First-principles data

With HSE06, we obtain for Ca replacing Zr adjacent to C replacing O in monoclinic ZrO2 in P2_1/c (charge -1, spin 1/2, on the O site with 3 Zr at a mean 2.09 Å, about C1 symmetry, nucleus: O with 3 Zr at 2.06 to 2.10 Å, 2.77 Å from the atom with the most spin) a ¹⁷O principal hyperfine coupling constant (smallest in magnitude) of -8.37 MHz, an oxygen-17 hyperfine interaction tensor eigenvalue with the middle absolute value of -8.47 MHz, a largest-magnitude principal value of the ¹⁷O hyperfine tensor of -21.6 MHz and a core-polarization contribution to the ¹⁷O isotropic hyperfine coupling constant of 3.39 MHz.
With HSE06, we obtain for Y replacing Hf adjacent to In replacing Hf in monoclinic HfO2 (charge -1, spin 1/2, about C1 symmetry, nucleus: O with 3 Hf at 2.06 to 2.13 Å, 2.54 Å from the atom with the most spin) (remark: this charge is never the stable one) a ¹⁷O principal hyperfine coupling constant (smallest in magnitude) of -2.03 MHz, an oxygen-17 hyperfine interaction tensor eigenvalue with the middle absolute value of -2.14 MHz, a largest-magnitude principal value of the ¹⁷O hyperfine tensor of -37.9 MHz and a core-polarization contribution to the ¹⁷O isotropic hyperfine coupling constant of 9.92 MHz.